DFT results

crystal; method; result
a single Bi adatom at a close-packed step of Al(100); r2SCAN+rVV10; "first-neighbour Al distance at the step foot 2.88 Å; absolute value of the Hirshfeld magnetic moment at the step's foot 0.00 Bohr magnetons"
a single Au adatom on bare NiAl(110); r2SCAN+rVV10; "d_TS(ad–Al), shortest, lowest-barrier hop 2.43 Å; adatom height at the transition state of the easiest hop, relative to the clean surface's outermost atom 1.87 Å; atoms-in-molecules (AIM) charge at the saddle point of the minimum-barrier hop -0.69 e; adatom spin moment magnitude (Hirshfeld) at the lowest-barrier hopping saddle point 0.00 Bohr magnetons"